DFT results

Compound  Symmetry  Case  Method  Strain energy Es [meV per atom]  Average in-plane normal stress (+ tensile, − compressive) [GPa]
SnGe2N4  #74  +1% biaxial strain in the (010) plane  PET-OMat-S (machine-learned potential)  3.116  4.422